[DFT (PBEsol)] rhombohedral In₃Ga₄P₇ (space group R3m): effective mass of electrons = 0.10 m0
[SCAN] trigonal ZrSi₅C₆ (space group P3m1): effective mass of electrons = 0.76 m0